formula	symmetry	method	wavenumber of the highest-lying longitudinal polar phonon [cm^-1]
ZnRbPO4	P2_1	r2SCAN	1142
InAgS2	Pna2_1	r2SCAN	344
NiGaO3	P-1	r2SCAN+U and HSE06	715
Hf3Ca2O8	C2/m	r2SCAN	674
AgYOTe	P4/nmm	r2SCAN	532
Hg3H2As2O8	C2/c	r2SCAN and r2SCAN+rVV10	2605
Mn2Ca2O7	P-1	r2SCAN+U and HSE06	951
CaZn(CO3)2	R-3	r2SCAN	1568
V2ScO6	Cm	r2SCAN+U and HSE06	974
Ga2CuAsS2	I-4m2	r2SCAN	329
NiTiP2O8	R3	r2SCAN+U and HSE06	1304
CdMgS2	P-4m2	r2SCAN	404
monoclinic CsHSO4	-	r2SCAN	3038
CoS2O8	C2/m	r2SCAN+U+rVV10 and HSE06	1344
Cu2SiSe3	Cmc21	r2SCAN	444
HgMg2Se3	Cc	r2SCAN and r2SCAN+rVV10	325